First-principles data

La2Ti4O11 (P63, no. 173) by HSE06, on the structure from r²SCAN → HSE06 electronic dielectric constant 5.38
CSe2 (I-42d) by HSE06, on the structure from r²SCAN+rVV10 → HSE06 electronic dielectric constant 7.49
TiVO3 (R-3) by HSE06, on the structure from r²SCAN+U → HSE06 electronic dielectric constant 7.71
lithium orthotantalate (P2/c, no. 13) by HSE06, on the structure from r²SCAN → HSE06 electronic dielectric constant 3.47
wurtzite GeSi by HSE06, on the structure from r²SCAN+rVV10 → HSE06 electronic dielectric constant 11.98
GdAu3O6 (P63/mmc, no. 194) by HSE06, on the structure from r²SCAN → HSE06 electronic dielectric constant 4.83
SnSi (F-43m) by HSE06, on the structure from r²SCAN+rVV10 → HSE06 electronic dielectric constant 13.66
RhPS (Pca21, no. 29) by HSE06, on the structure from r²SCAN+rVV10 → HSE06 electronic dielectric constant 13.44